Simulation summary

| Compound | Symmetry | Method | Remark | Energy of mixing from V3Ir and V3Rh in the Pm-3n structure [meV/atom] |
|---|---|---|---|---|
| V<sub>12</sub>IrRh<sub>3</sub> | Fm-3 | mBEEF | doubtful: it includes the strain energy of another functional's geometry | -0.025 |